Calculated properties

Task: estimate the WC result for Nb5Ru [P4/mmm, #123] (+1.6% strain along [100], no Poisson relaxation).
Answer: N(E) within ~0.2 eV of E_F 0.822 states/eV per atom

Task: estimate the hybrid DFT (HSE06) result for PdPt5Ge3 [Amm2, #38].
Answer: enthalpy of formation -0.59 eV/atom